Hf4Nb2TiC7 in Imm2, neutral missing hafnium atom (site 1 of 4), pure-element reservoirs, 28-atom supercell by SG4 (remark: doubtful: it includes the strain energy of another functional's geometry) -> formation energy E_f 8.5 eV
Zr3S in P1, neutral S interstitial, 32-atom cell, S-rich by PBEsol -> formation energy E_f -0.7 eV
MnAu2Al in P63/mmc, neutral missing gold atom, pure-element reservoirs, 32-atom supercell by r2SCAN (remark: doubtful) -> formation energy E_f 1.3 eV
CaLa2Pd2 in P4/mbm, neutral Ca vacancy, 30-atom cell, from the pure elements by PET-OMAD-S (machine-learned potential) -> formation energy E_f 0.7 eV
Si6CGe5 in P1, neutral carbon on the germanium site (site 3 of 3), pure-element reservoirs, 36-atom supercell by r2SCAN+rVV10 (remark: doubtful: the cell isn't fully relaxed) -> formation energy E_f 1.1 eV
MgZn2O3 in P-3m1, neutral hydrogen interstitial, pure-element reservoirs, 48-atom supercell by MS0 (remark: doubtful: it includes the strain energy of another functional's geometry) -> formation energy E_f 2.5 eV
Mg6AuBi2 in P-62m, neutral gold on the bismuth site, pure-element reservoirs, 27-atom supercell by PET-OMat-S (machine-learned potential) -> formation energy E_f -0.6 eV
Ag2P2O7 in C2/m, neutral O vacancy (site 3 of 3), 33-atom cell, from the pure elements by mBEEF (remark: doubtful: it includes the strain energy of another functional's geometry) -> formation energy E_f 2.7 eV
LiCaAs in P4/nmm, neutral Li-on-Ca antisite, 24-atom cell, from the pure elements by r2SCAN -> formation energy E_f 1.9 eV
Ga2AlN3 in P-4m2, neutral missing gallium atom (site 3 of 3), pure-element reservoirs, 48-atom supercell by r2SCAN+D4 (remark: doubtful: it includes the strain energy of another functional's geometry) -> formation energy E_f 7.5 eV
LaRh2P2 in P3221, neutral Rh interstitial, 30-atom cell, from the pure elements by PET-MAD-S 1.6 (machine-learned potential) -> formation energy E_f 0.5 eV
Mg2Pt5Sb in Pbam, neutral missing magnesium atom, pure-element reservoirs, 32-atom supercell by MACE-MPA-0 (machine-learned potential) -> formation energy E_f 2.5 eV
La2ZnCrO6 in R-3, neutral Cr vacancy, 40-atom cell, from the pure elements by r2SCAN+rVV10 -> formation energy E_f 9.1 eV
BaAu11Zn in P-1, neutral nitrogen interstitial, pure-element reservoirs, 26-atom supercell by PBEsol -> formation energy E_f 2.4 eV
TaRuSi in P21/m, neutral Ru-on-Si antisite (next to 3 Ru and 6 Ta), 36-atom cell, from the pure elements by PBEsol -> formation energy E_f 2.6 eV
Mg2ZnO3 in Ama2, neutral magnesium self-interstitial, pure-element reservoirs, 24-atom supercell by r2SCAN -> formation energy E_f -1.0 eV